lutetium cobalt chloride (Lu2Co2Cl) (space group No. 194) was studied in PBEsol, where its net moment equals 0.0 μB/atom.